Simulation summary

Compound; Method; Remark; Result
CaSc₂O₄(001) [Pnma]/FeSi(100) [P2₁3] interface; r²SCAN+rVV10 with HSE06 band edges; -; "valence band offset of CaSc₂O₄ with respect to FeSi -2.78 eV; conduction band offset of CaSc₂O₄ with respect to FeSi 0.961 eV"
P21 Te2O5(001) on P21/c HfO2(10-1); r²SCAN+rVV10 with HSE06 band edges; -; "valence band offset of Te₂O₅ with respect to HfO₂ -0.415 eV; conduction band offset of Te₂O₅ with respect to HfO₂ -2.75 eV"
KF(100) [Fm3̄m]/SrTiO₃(100) [Pm3̄m] interface; r²SCAN+rVV10 with HSE06 band edges; -; "valence band offset of KF with respect to SrTiO₃ -2.93 eV; conduction band offset of KF with respect to SrTiO₃ 2.14 eV"
R-3m TlErS2(0001) on F-43m GaAs(111)A, fit 2; r²SCAN+rVV10 with HSE06 band edges; 4f levels left out; "valence band offset of TlErS₂ with respect to GaAs 0.148 eV; conduction band offset of TlErS₂ with respect to GaAs 0.654 eV"